We ran r2SCAN+rVV10 on the clean distorted cubic TaN(100) surface with an adsorbed Cu_4 cluster (lowest form found, unreacted with the surface) (remark: this method missed its lab check; the slab's magnetism may be an artefact; a soft, vacancy-free slab, unlike the real crystal) and found that its energy per atom to break the cluster up completely into isolated adatoms on the surface is 0.74 eV, its single-atom removal energy, referenced to an isolated adatom on the surface is 1.07 eV, its energy per atom relative to the bulk metal is 1.01 eV, its mean adsorption energy per atom relative to free atoms (positive = exothermic) is 3.13 eV and its binding energy relative to separate adsorbed clusters of 2 and 2 atoms (positive if bound) is 0.99 eV.

We ran RPBE on a 5-atom Pd cluster on TiN(111) terminated by a complete NH layer at the positions of the next N layer (lowest form found, unreacted with the surface) (remark: the same calculation in r2SCAN+rVV10 missed its lab check; a lower flat form between the capping groups may have been missed; a cluster changed between flat and heaped in this method; an idealized termination) and found that its energy per atom to break the cluster up completely into isolated adatoms on the surface is 1.07 eV, its single-atom removal energy, referenced to an isolated adatom on the surface is 1.25 eV, its mean adsorption energy per atom relative to free atoms (positive = exothermic) is 1.60 eV and its binding energy relative to separate adsorbed clusters of 3 and 2 atoms (positive if bound) is 2.23 eV.

When Rh_4 supported on CH3-passivated Si(111), every top-layer Si atom capped by a single CH3 (lowest form found, unreacted with the surface) is calculated with rev-vdW-DF2 (remark: the same calculation in r2SCAN+rVV10 missed its lab check; may include a change of the surface itself; an atom lies within the surface; includes the cost of raising sunken adatoms to the surface; rests on an intact structure that is metastable against reacting with the surface), the energy per atom to break the cluster up completely into isolated adatoms on the surface is -1.85 eV and the single-atom removal energy, referenced to an isolated adatom on the surface is -1.15 eV.

We ran r2SCAN+rVV10 on Ti_2 on α-cristobalite SiO2(101) with 4.9 F/nm² (lowest form found, unreacted with the surface) (remark: this method missed its lab check; rests on an intact structure that is metastable against reacting with the surface; the flat form isn't level) and found that its energy per atom to break the cluster up completely into isolated adatoms on the surface is 1.62 eV, its single-atom removal energy, referenced to an isolated adatom on the surface is 3.24 eV, its energy per atom relative to the bulk metal is 3.00 eV and its mean adsorption energy per atom relative to free atoms (positive = exothermic) is 1.87 eV.